Computed values

RhMnHf₂ (110) surface [Fm-3m, #225], film thickness 9.0 Å / HSE06 / density of states within about 0.2 eV of the Fermi energy 0.359 states/eV per atom / spin polarization near the Fermi level -28.97 % / highest spin magnetic moment among all atomic sites 3.934 Bohr magnetons
Al₅Ru₆W (010) surface [Cmmm, #65], film thickness 12.7 Å / r2SCAN / density of states within about 0.2 eV of the Fermi energy 0.573 states/eV per atom